HfTi2Au9 (P-3m1, #164) by optB88-vdW (remark: doubtful: it includes the strain energy of another functional's geometry) -> ΔH_mix relative to TiAu3 (Pm-3m) and HfAu3 (Pm-3m) -4.111 meV/atom